{"formula": "triclinic Sn8Si7C", "sg": "P1", "case": "neutral antisite tin on the silicon sublattice (site 7 of 7), periodic cell with 32 atoms", "xc": "vdW-DF3-opt1", "DOS within ~0.4 eV of EF [states/eV per atom]": 0.173}
{"formula": "tetragonal InPO4", "sg": "I41/amd", "case": "indium-site silicon, 1/8 substitution", "xc": "r²SCAN-L", "computed widest DOS gap near the Fermi level EF [eV]": 2.986, "computed HOMO-LUMO gap [eV]": 0.000, "observed": "undoped InPO4 (orthorhombic, Cmcm): band gap = 4.5 eV"}
{"formula": "orthorhombic Hf4ZrSnN8", "sg": "Amm2", "xc": "DFT-HSE06", "atomic volume [Å3/atom]": 12}
{"formula": "PtVMoSe6", "case": "neutral Se vacancy (next to 2 Mo and 1 Pt) in a sheet, 27-atom cell, from the pure elements", "xc": "PET-MAD-S 1.6 (machine-learned potential)", "defect formation enthalpy ΔHf [eV]": 1.4}
{"formula": "orthorhombic Ag3Au5Sn", "sg": "Imm2", "xc": "DFT-r2SCAN", "crystal density [g cm⁻³]": 14.57, "mean nearest-neighbour distance [Å]": 2.886, "mean bond length at the Ag site for 12-fold coordination [Å]": 2.932, "mean bond length at the Au site for 12-fold coordination [Å]": 2.951}
{"formula": "tetragonal Cd4SSe2Te(100) surface", "sg": "I-42m", "case": "film thickness 9.2 Å", "xc": "DFT-PBEsol", "remark": "doubtful: the cell's symmetry or starting geometry may have kept it from a lower structure", "CBM depth below vacuum [eV]": 4.3}
{"formula": "In2Pd4SnSbBi2", "sg": "Cm", "xc": "DFT-PBEsol", "longitudinal wave velocity of the polycrystalline aggregate [km s⁻¹]": 3.598, "transverse sound velocity vt of the polycrystalline aggregate [km s⁻¹]": 1.628, "elastic Debye temperature θD [K]": 194.7}
{"formula": "rhombohedral Au2Cu3InSn6", "sg": "R-3", "case": "neutral antisite gold on the copper sublattice (next to 1 Au, 1 In and 6 Sn), periodic cell with 24 atoms", "xc": "DFT-HSE06", "DOS within ~0.4 eV of EF [states/eV per atom]": 0.327}
{"formula": "cubic Cu2In", "sg": "Fd-3m", "case": "indium-site magnesium, 1/8 substitution", "xc": "DFT-PBEsol", "remark": "doubtful", "DOS within ~0.4 eV of EF [states/eV per atom]": 0.330}
{"formula": "orthorhombic MgScGa", "sg": "Pnma", "xc": "DFT-r2SCAN", "computed band gap [eV]": 0.0}
{"formula": "Fe7Ni3", "sg": "C2/m", "case": "(100) surface, 12.6 Å film", "xc": "DFT-r2SCAN", "vacuum work function [eV]": 4.2}
{"formula": "orthorhombic SrLaTi2O6", "sg": "Pmn21", "xc": "OFR2", "DOS within ~0.4 eV of EF [states/eV per atom]": 0.297}